compound, theory, length of the breaking C-H bond in the transition state [Å], "ν‡ (magnitude of the imaginary frequency, fixed slab) [cm⁻¹]", Bader charge on the adsorbate in the transition state (net) [e], ZPVE correction to the forward barrier height [eV]
C2H6* dissociation to C2H5* + H* at the (10-11) surface of ruthenium, rev-vdW-DF2, 1.54, 909, -0.12, -0.14